Simulation summary

Calculations on CdO (No. 156) (temp. 300 K) with r²SCAN yield a phonon thermal conductivity of 9.1 W/(m·K), a κL (isotopically pure) of 9.4 W/(m·K), a κ_lat (grain size 100 nm) of 6.6 W/(m·K), a thermal diffusivity α (lattice only) of 4.2 mm²/s, an isochoric heat capacity Cv of 2.17 MJ/(m³ K) and a heat-capacity-weighted anharmonic phonon linewidth as a percentage of frequency of 1.2. Calculations on AlCrO₃ (No. 148) (temp. 300 K) with r2SCAN+U yield a phonon thermal conductivity of 33 W/(m·K), a κL (isotopically pure) of 33 W/(m·K), a κ_lat (grain size 100 nm) of 17 W/(m·K), a thermal diffusivity α (lattice only) of 11 mm²/s, an isochoric heat capacity Cv of 3.05 MJ/(m³ K) and a heat-capacity-weighted anharmonic phonon linewidth as a percentage of frequency of 0.64. With r²SCAN, we obtain for Sc₂Zr₃Fe₂ (No. 12) (temp. 300 K) (remark: metallic, and in good metals electrons carry most of the heat; the lattice part leaves out scattering by electrons, so may be too high) a phonon thermal conductivity of 5.6 W/(m·K), a κL (isotopically pure) of 5.7 W/(m·K), a κ_lat (grain size 100 nm) of 4.2 W/(m·K), a thermal diffusivity α (lattice only) of 2.8 mm²/s, an isochoric heat capacity Cv of 1.98 MJ/(m³ K) and a heat-capacity-weighted anharmonic phonon linewidth as a percentage of frequency of 0.86. Calculations on NiGa(BO₃)₂ (No. 2) (temp. 600 K) with r2SCAN+U yield a κL along a of 7.9 W/(m·K), a lattice thermal conductivity along [010] of 6.7 W/(m·K) and a lattice part of the thermal conductivity along c of 6.2 W/(m·K). With r2SCAN+rVV10, we obtain for Pd₃P₂S₈ (No. 164) (temp. 300 K) a κL along a of 3.0 W/(m·K), a lattice thermal conductivity along [010] of 3.0 W/(m·K) and a lattice part of the thermal conductivity along c of 2.4 W/(m·K). With r²SCAN, we obtain for Gd₂MoO₆ (No. 142) (temp. 600 K) a κL along a of 2.1 W/(m·K), a lattice thermal conductivity along [010] of 2.1 W/(m·K) and a lattice part of the thermal conductivity along c of 1.2 W/(m·K). With r2SCAN+U+rVV10, we obtain for FeBr3 (R-3) (at 300 K) a κL along a of 3.1 W/(m·K), a lattice thermal conductivity along [010] of 3.1 W/(m·K) and a lattice part of the thermal conductivity along c of 0.67 W/(m·K). With r²SCAN, we obtain for Ba₄PtO₆ (No. 167) (temp. 600 K) a phonon thermal conductivity of 1.6 W/(m·K), a κL (isotopically pure) of 1.6 W/(m·K), a κ_lat (grain size 100 nm) of 1.4 W/(m·K), a thermal diffusivity α (lattice only) of 0.68 mm²/s, an isochoric heat capacity Cv of 2.28 MJ/(m³ K) and a heat-capacity-weighted anharmonic phonon linewidth as a percentage of frequency of 5.0.